Simulation summary

| Crystal | Symmetry | Case | Method | Remark | Result |
|---|---|---|---|---|---|
| In3AlGaAs5 | Cm | (010) surface, 4.2 Å film | PBEsol | - | mean distance to the nearest neighbour 2.466 Å; distance between the film's outermost nuclei 2.991 Å; shortest distance between two atoms 2.395 Å |
| (100) ZrTiPt2Si2 surface | Pmn21 | film thickness 7.7 Å | r²SCAN | - | mean distance to the nearest neighbour 2.488 Å; distance between the film's outermost nuclei 6.130 Å; shortest distance between two atoms 2.339 Å |
| (11-20) ordered Ga0.75Al0.25As surface | R3m | film thickness 10.0 Å | PBEsol | - | mean distance to the nearest neighbour 2.436 Å; distance between the film's outermost nuclei 8.490 Å; shortest distance between two atoms 2.416 Å |
| (0001) rhombohedral Sb surface | - | film thickness 11.0 Å | PBEsol | - | mean distance to the nearest neighbour 2.922 Å; distance between the film's outermost nuclei 8.925 Å; shortest distance between two atoms 2.917 Å |
| B2 PdCu | Pm-3m | (110) surface, 14.7 Å film | PBEsol | - | mean distance to the nearest neighbour 2.554 Å; distance between the film's outermost nuclei 12.53 Å; shortest distance between two atoms 2.539 Å |
| (0001) alpha-quartz BeF2 surface | P3121 | film thickness 8.7 Å | r²SCAN | - | mean distance to the nearest neighbour 1.499 Å; distance between the film's outermost nuclei 7.782 Å; shortest distance between two atoms 1.401 Å |
| HfTiNi2Sn2 | Pmn21 | (110) surface, 3.8 Å film | PBE | - | mean distance to the nearest neighbour 2.424 Å; distance between the film's outermost nuclei 2.341 Å; shortest distance between two atoms 2.250 Å |
| SnPS3 | R-3 | two-dimensional crystal, thickness of 2 layers | r2SCAN+rVV10 | - | mean distance to the nearest neighbour 2.201 Å; height between the outermost atoms 9.766 Å; mean spacing of the layers 6.436 Å |
| Bi3SbSe2Te4 | Pm | sheet, 2 layers | PBE+D3(BJ) | - | mean distance to the nearest neighbour 2.991 Å; height between the outermost atoms 17.40 Å; mean spacing of the layers 9.956 Å |
| (100) ordered Ta0.5Nb0.5N surface | Imm2 | film thickness 4.4 Å | LDA | - | mean distance to the nearest neighbour 2.080 Å; distance between the film's outermost nuclei 2.777 Å; shortest distance between two atoms 2.025 Å |
| (110) YAlSi surface | Cmcm | film thickness 3.7 Å | PBE | - | mean distance to the nearest neighbour 2.672 Å; distance between the film's outermost nuclei 2.555 Å; shortest distance between two atoms 2.586 Å |
| (100) perovskite YTiO3 surface | - | film thickness 8.6 Å | PBE | - | mean distance to the nearest neighbour 2.016 Å; distance between the film's outermost nuclei 7.478 Å; shortest distance between two atoms 1.846 Å |
| InGaS3 | R3c | (11-20) surface, 9.5 Å film | PBEsol | - | mean distance to the nearest neighbour 2.322 Å; distance between the film's outermost nuclei 9.384 Å; shortest distance between two atoms 2.213 Å |
| IrSn2 | Fm-3m | (111) surface, 11.0 Å film | PBEsol | - | mean distance to the nearest neighbour 2.732 Å; distance between the film's outermost nuclei 9.198 Å; shortest distance between two atoms 2.708 Å |
| Zr4CrN5 | Immm | (010) surface, 4.5 Å film | PBEsol | - | mean distance to the nearest neighbour 2.156 Å; distance between the film's outermost nuclei 2.945 Å; shortest distance between two atoms 2.133 Å |
| TiSSe | R3m | sheet, 2 layers | PBE+D3(BJ) | - | mean distance to the nearest neighbour 2.472 Å; height between the outermost atoms 9.237 Å; mean spacing of the layers 6.108 Å |
| Co3Se4 | C2/m | (001) surface, 10.6 Å film | PBEsol | - | mean distance to the nearest neighbour 2.273 Å; distance between the film's outermost nuclei 9.820 Å; shortest distance between two atoms 2.218 Å |
| (11-20) PbCdTe2 surface | R-3m | film thickness 9.0 Å | PBE | - | mean distance to the nearest neighbour 2.875 Å; distance between the film's outermost nuclei 7.690 Å; shortest distance between two atoms 2.793 Å |
| (11-20) ordered Sn0.5Ge0.5Sb surface | R3m | film thickness 4.8 Å | PBEsol | - | mean distance to the nearest neighbour 2.807 Å; distance between the film's outermost nuclei 3.151 Å; shortest distance between two atoms 2.754 Å |
| (110) VMn surface | Pm-3m | film thickness 8.0 Å | LDA | doubtful | mean distance to the nearest neighbour 2.374 Å; distance between the film's outermost nuclei 5.956 Å; shortest distance between two atoms 2.318 Å |
| Hg3B2O6 | R-3c | two-dimensional crystal, 1-layer-thick film | PBE+D3(BJ) | - | mean distance to the nearest neighbour 1.554 Å; height between the outermost atoms 0.011 Å; lattice constant a 9.217 Å |
| gamma-GaSe | R3m | sheet, 1 layer | r2SCAN+D3(BJ) | - | mean distance to the nearest neighbour 2.445 Å; height between the outermost atoms 4.755 Å; lattice constant a 3.752 Å |
| hexagonal Na3Sb | P63/mmc | (0001) surface, 4.8 Å film | r²SCAN | - | mean distance to the nearest neighbour 3.042 Å; distance between the film's outermost nuclei 3.012 Å; shortest distance between two atoms 3.012 Å |
| (100) Tl2AlInSe4 surface | I-42m | film thickness 8.0 Å | r²SCAN | - | mean distance to the nearest neighbour 2.653 Å; distance between the film's outermost nuclei 6.766 Å; shortest distance between two atoms 2.395 Å |
| WMo3 | Cmmm | (010) surface, 11.1 Å film | PBEsol | - | mean distance to the nearest neighbour 2.651 Å; distance between the film's outermost nuclei 8.711 Å; shortest distance between two atoms 2.624 Å |
| ordered BiBr1.5Cl1.5 | - | two-dimensional crystal | r²SCAN | - | mean distance to the nearest neighbour 2.781 Å; height between the outermost atoms 3.405 Å; lattice constant a 7.132 Å; lattice constant b 12.38 Å; mean distance from Br to its 2 nearest neighbours 2.878 Å; mean distance from Cl to its 2 nearest neighbours 2.741 Å |
| MnBi2Te4 | R-3m | sheet, 1 layer | PBE+D3(BJ) | not the ground state | mean distance to the nearest neighbour 2.967 Å; height between the outermost atoms 10.84 Å; lattice constant a 4.262 Å |
| (10-10) Sc2InGaO6 surface | P-3m1 | film thickness 5.8 Å | PBEsol | - | mean distance to the nearest neighbour 1.991 Å; distance between the film's outermost nuclei 4.820 Å; shortest distance between two atoms 1.906 Å |
| (10-10) Al5GaN6 surface | P31m | film thickness 14.1 Å | r²SCAN | - | mean distance to the nearest neighbour 1.859 Å; distance between the film's outermost nuclei 12.57 Å; shortest distance between two atoms 1.779 Å |
| (11-20) PtNiAl3 surface | P3m1 | film thickness 4.1 Å | PBE | - | mean distance to the nearest neighbour 2.492 Å; distance between the film's outermost nuclei 2.176 Å; shortest distance between two atoms 2.476 Å |
| MgC2 | I4/mmm | (001) surface, 11.2 Å film | r²SCAN | - | mean distance to the nearest neighbour 1.566 Å; distance between the film's outermost nuclei 9.713 Å; shortest distance between two atoms 1.252 Å |
| (10-10) wurtzite AlN surface | - | film thickness 5.4 Å | PBE | - | mean distance to the nearest neighbour 1.802 Å; distance between the film's outermost nuclei 3.519 Å; shortest distance between two atoms 1.780 Å |